Calculated properties

Within r2SCAN, HfZr2TiO8 (space group C222) (+1% biaxial strain in the (001) plane) is found to have an average volume per atom of 14 Å^3/atom.